First-principles data

Formula & Case & Theory & Remark & (+/-) defect level below the bottom of the conduction band [eV] & (+/-) defect level above the top of the valence band [eV] \\
\hline
single N-for-O substitution in amorphous-phase InGaZnO$_4$ & original O-site coordination: Ga, Zn and In at 1.81, 2.00 and 2.10 Å, respectively & HISS & a learned potential made the glass; not checked against measurements, and a related check on crystals missed; one site in one model & 0.99 & 2.26 \\